Calculated properties

Formula	Symmetry	System	Functional	Result
Ti2O3	Immm	Zr substituting for Ti, 25% Zr	r2SCAN-L	density of states within about 0.4 eV of the Fermi energy 0.564 states/eV per atom
(110)-oriented GaZn₂Hf₂ surface	Cmmm	12.0 Å thick layer	r2SCAN	density of states within about 0.2 eV of the Fermi energy 0.759 states/eV per atom